[PBE+D3(BJ)] SnPt2Se6 (P-3m1, trigonal), P_Se (site 1 of 3), site fraction 1/24: electronic density of states near the Fermi level (within about 0.4 eV) = 0.222 states/eV per atom
[DFT (PBE)] Fe2Ni (C2/m, monoclinic): net spin moment = 1.89 Bohr magnetons per atom
[PET-OMAD-S (machine-learned potential)] SnGe2S3 (P3m1, trigonal), neutral V_Ge (site 2 of 2), 24-site supercell, all Δμ = 0 relative to the elemental phases: energy of formation = 0.28 eV
[DFT (r2SCAN)] Li8BC7 (C2/m, monoclinic), far configuration: shortest B–B distance = 3.913 Å